K2AuGaF6 (space group C2/m) | HSE06 | theoretical smallest direct gap: 4.964 eV
Ca₂ZrS₂Se₂ (space group I4/mmm) | HSE06 | theoretical smallest direct gap: 0.895 eV
Mg2ZrTiO6 (space group P4/mmm) | DD-r2SCANH | theoretical smallest direct gap: 3.032 eV
NaKMg₂BiSb (space group Aem2) | HSE06 | theoretical smallest direct gap: 1.119 eV
CsH₃Cd₂S₂O₁₀ (space group C2/m) | r2SCANh | theoretical smallest direct gap: 4.981 eV
Pb4Cu4TeSSe4 (space group P-1), on the lattice of Ba4Cu4TeSSe4 | PBEsol0 | theoretical smallest direct gap: 1.129 eV
Ag2Zn2AlGaSe6 (space group P1), -3% uniaxial strain along [010] | r²SCAN | theoretical smallest direct gap: 0.874 eV
Sr₃Ca₃SeTeS₄ (space group C2) | r²SCAN | theoretical smallest direct gap: 2.790 eV
ordered Si₀.₅Ge₀.₄Sn₀.₁ (space group Imm2) | GW (G₀W₀@HSE06) | theoretical smallest direct gap: 0.700 eV
Pb₃ZrTi₂O₉ (space group P4/mmm), at 3 GPa | HSE06 | theoretical smallest direct gap: 2.751 eV
C₂HgN₂Se₂ (space group C2/m), at 1 GPa | HSE06+D3 | theoretical smallest direct gap: 3.065 eV | hole mass (harmonic mean over directions): 0.966 m_e
CdAs₂ (space group I4₁22), -0.8% biaxial strain in the (100) plane | LDA (remark: doubtful: the gap is so narrow that the bands may be crossed or inverted) | theoretical smallest direct gap: 0.764 eV